Calculations on monoclinic MnAlO(PO4) [P21/c] with r2SCAN+U (remark: without LO-TO splitting) yield a top zone-centre optical mode of 1181 cm⁻¹. With r2SCAN+U, we obtain for monoclinic La2ZnVO6 [P21/c] (remark: without LO-TO splitting) a top zone-centre optical mode of 703 cm⁻¹. Calculations on Mg2Si2As3P [C2] with r²SCAN (remark: without LO-TO splitting) yield a top zone-centre optical mode of 452 cm⁻¹. With r²SCAN, we obtain for rhombohedral MgGe(SO4)3 [R3c] (remark: without LO-TO splitting) a top zone-centre optical mode of 1384 cm⁻¹. With r2SCAN+U, we obtain for rhombohedral MnPtF6 [R-3] (remark: without LO-TO splitting) a top zone-centre optical mode of 567 cm⁻¹. With r²SCAN, we obtain for Ag2TiTe3O12 [C2/m] (remark: has imaginary modes; without LO-TO splitting) a top zone-centre optical mode of 863 cm⁻¹. Calculations on rhombohedral CaNi3(CO3)4 [R32] with r2SCAN+U (remark: without LO-TO splitting) yield a top zone-centre optical mode of 1507 cm⁻¹. Calculations on orthorhombic RbMgAuSe2 [Cmme] with r2SCAN+rVV10 (remark: without LO-TO splitting) yield a top zone-centre optical mode of 340 cm⁻¹. With r²SCAN, we obtain for orthorhombic LiAlSe2 [Pna21] (remark: without LO-TO splitting) a top zone-centre optical mode of 388 cm⁻¹. With r2SCAN+U, we obtain for tetragonal BaYMn2O5 [P4/mmm] (remark: has imaginary modes; without LO-TO splitting) a top zone-centre optical mode of 555 cm⁻¹. With r²SCAN, we obtain for orthorhombic Co2Ge [Pnma] (remark: without LO-TO splitting) a top zone-centre optical mode of 317 cm⁻¹. Calculations on orthorhombic Ca2ZnBiSb [Cmc21] with r2SCAN+rVV10 (remark: without LO-TO splitting) yield a top zone-centre optical mode of 245 cm⁻¹. Calculations on K3ScV2O8 [P-3m1] with r²SCAN (remark: without LO-TO splitting) yield a top zone-centre optical mode of 969 cm⁻¹. With r²SCAN, we obtain for monoclinic Cu2RuO5 [C2/m] (remark: has imaginary modes; without LO-TO splitting) a top zone-centre optical mode of 832 cm⁻¹. With r2SCAN+U, we obtain for Dy2VO5 [P21/c] (remark: without LO-TO splitting) a top zone-centre optical mode of 821 cm⁻¹. With r2SCAN+rVV10, we obtain for tetragonal Ba2HfS4 [I4/mmm] (remark: without LO-TO splitting) a top zone-centre optical mode of 371 cm⁻¹. Calculations on orthorhombic Nd3TaO7 [C2221] with r²SCAN (remark: without LO-TO splitting) yield a top zone-centre optical mode of 841 cm⁻¹. Calculations on tetragonal ZrTiSnO6 [P42nm] with r²SCAN (remark: without LO-TO splitting) yield a top zone-centre optical mode of 780 cm⁻¹. Calculations on tetragonal SrTe3O8 [P42/m] with r²SCAN (remark: without LO-TO splitting) yield a top zone-centre optical mode of 726 cm⁻¹. With PBEsol+U, we obtain for cubic Hg2Mn2SF6 [Fd-3m] (remark: has imaginary modes; without LO-TO splitting) a top zone-centre optical mode of 426 cm⁻¹. With r²SCAN, we obtain for cubic HfRuTe [F-43m] (remark: without LO-TO splitting) a top zone-centre optical mode of 205 cm⁻¹. Calculations on trigonal Na2BaMg(PO4)2 [P-3] with r²SCAN (remark: without LO-TO splitting) yield a top zone-centre optical mode of 1119 cm⁻¹. Calculations on rhombohedral CuAl2Cr3S8 [R3m] with r²SCAN (remark: without LO-TO splitting) yield a top zone-centre optical mode of 427 cm⁻¹. With r2SCAN+rVV10, we obtain for monoclinic Mn2VSe6 [C2/m] (remark: without LO-TO splitting) a top zone-centre optical mode of 290 cm⁻¹.